HSE06 on r2SCAN+rVV10 geometries predicts that a self-standing TiO2(100) film of 6 cationic layers derived from the bulk brookite structure (1 O replaced with 1 NH per face per 28 Å² surface unit cell, indices based on a 9.2 × 5.4 × 5.1 Å unit cell) (remark: this method missed its lab check; sensitive to the arrangement of H; the k-mesh can miss a band edge) has an ionization energy (IE) from the bulk VBM to the mean vacuum level of the two faces of 7.71 eV.
r2SCAN meta-GGA predicts that a Ga atom (bonded to 4 O; 2.31 Å from the defect) at an O vacancy (charge +2; the missing O was bonded to 1 Ga and 3 Zn; nearest metals Zn at 1.8 Å, Zn at 2.3 Å, Zn at 2.3 Å, Ga at 2.3 Å and Ga at 3.2 Å) in a-In–Ga–Zn–O with cation ratio In:Ga:Zn = 1:1:4 (remark: not checked against measurements; a learned potential made the glass; includes a lasting rearrangement of the glass; without the cell's charged background, about 0.2 eV higher per unit of positive charge; with the core hole its sign may differ) has a ΔEB(Ga 1s, initial state) with respect to the pristine-film Ga average of 0.20 eV and an initial-state chemical shift of the Ga 1s XPS binding energy from the same atom's defect-free value of -0.15 eV.
unimolecular rate theory on CCSD(T)//PBE0-D3(BJ) predicts that gaseous Rh(EtCp)(CO)2 (10 Pa in N2 diluent (100 Pa)) (remark: the same calculation in ωB97M-V missed its lab check on main-group rates; a ground state's spin is unsure) has a log10 of the upper limit to the total single-step unimolecular decomposition rate in s⁻¹ at 100 °C of -12.9, a log10 of the upper limit to the total single-step unimolecular decomposition rate in s⁻¹ at 200 °C of -6.4, a log10 of the upper limit to the total single-step unimolecular decomposition rate in s⁻¹ at 300 °C of -2.1, a log10 of the upper limit to the total single-step unimolecular decomposition rate in s⁻¹ at 400 °C of 0.9 and a lower bound on decomposition temperature T_dec, defined by a total one-step unimolecular rate of 0.01 s⁻¹ of 300 °C.
r2SCAN meta-GGA predicts that Hf on Re's site at the I2 stacking fault on (0001) in Re (P63/mmc) (remark: not checked against measurements) has a segregation energy at the site closest to the fault plane (negative = bound) of -0.731 eV.
r2SCAN+rVV10 gives one Bi atom on suspended single-layer 1H-MoS2 with two adjacent S2 double vacancies, each an empty column (where the atom settles on the sheet) a net Bader charge of Bi of 0.31 e, a Hirshfeld magnetic moment of Bi of 0.23 μB, a total magnetic moment of 1 μB and a d_min(Bi–Mo) of 2.81 Å.
r2SCAN-D4//PBE0-D3(BJ) gives the gas-phase reaction [InH2(NMe2)]2 → 2 InH2(NMe2) (remark: not checked against measurements) an enthalpy of dissociation at 298 K of 194.7 kJ mol⁻¹.
r2SCAN meta-GGA predicts that the Mg_{Si}-C_{Si} complex in β-silicon nitride (P63/m) (charge -1, C1 symmetry, local vibrational mode: the 3rd highest of 3 found about its light atoms, mostly of atoms other than the defect's C, in a phonon gap) (remark: further local modes may be missing; may lie within the host's longitudinal optical band) has a squared amplitude of the normalised mass-weighted eigenvector on one N atom at a distance of 1.32 Å from the defect C of 0.33, a squared amplitude of the normalised mass-weighted eigenvector on one N atom at a distance of 1.40 Å from the defect C of 0.21, a modal KE fraction (nearby Si, higher value of 2) of 0.15, a fractional contribution of a nearby silicon atom to the kinetic energy of the mode (lesser of 2 such contributions) of 0.10, a kinetic energy distribution (KED) fraction for the C atom in the defect of 0.07 and a fractional contribution to the mode kinetic energy from a N atom in the neighbourhood of the defect of 0.02.
r2SCAN meta-GGA gives a Ga atom (bonded to 4 O; 3.43 Å from the defect) at an O vacancy (charge +2; the missing O was bonded to 1 In, 1 Ga and 2 Zn; nearest metals Zn at 1.9 Å, Ga at 2.4 Å, Zn at 2.5 Å, In at 2.6 Å and Ga at 3.4 Å) in amorphous-phase InGaZnO4 (remark: such values missed their lab check; a learned potential made the glass; includes a lasting rearrangement of the glass) a quadrupole interaction constant C_Q of the ⁷¹Ga nucleus of -16.5 MHz and an EFG asymmetry parameter η of 0.51.
r2SCAN+rVV10 gives a C atom (in C2H5Zn; bonded to 3 H and C) of reacted ZnEt2 (split into C2H5Zn (on Rh) and C2H5 (on Rh)) on bare Rh(111) (coverage 1.01 per nm²) (remark: other products may be lower) a length of the shortest carbon–hydrogen bond of 1.09 Å, a largest bond length d(C–H) of 1.10 Å, a C–C bond length of 1.52 Å and a height h above the top non-H atom of the adsorbate-free slab of 4.5 Å.
RPBE//rev-vdW-DF2 gives the reaction SiBr2* → SiBr* + Br* on Si-terminated C49-TiSi2(021) (axes a < c < b) (remark: the surface itself rearranges) a reaction barrier measured from the adsorbed reactant of 0.47 eV and an Ea,app (from the gas-phase reactant) of -0.99 eV.
a mean-field microkinetic model on RPBE//rev-vdW-DF2 (worse than guessing on published processes) gives thermal Ir ALD on Ir(111) with CpIr(C2H4)2 as the precursor and (CH3)3CNH2 as the co-reactant (doses: 10 Pa for 2 s then 100 Pa for 10 s, with 5 s purges) (remark: this model missed its lab check; the model has no sink for the precursor's carbon, so any that stays limits growth; no growth of Ir, with solid C favoured; that may be false, as this functional puts deposition too far uphill) a net number of Ir atoms deposited per unit area per cycle at 300 °C of 0.00 atoms/nm² and a net number of Ir atoms deposited per unit area per cycle at 400 °C of 0.00 atoms/nm².
r2SCAN+rVV10 gives a substrate-free ZrO2 film with a thickness of 8 cation layers, cut parallel to the (110) plane of the polar Pca21 crystal (polar axis along c, 3 HCl adsorbed on each surface per 37 Å² cell) (remark: not checked against measurements) a surface energy γ (mean of both faces, relative to the crystal and free HCl at 0 K) of -0.39 J/m2, a relative energy (references: bulk monoclinic P21/c and free HCl, 0 K) of -77.8 meV per cation, a bulk energy of the parent phase with respect to monoclinic P21/c bulk of 34.8 meV per cation and a reaction energy per HCl taken up by the bare film (negative if exothermic) of -1.758 eV.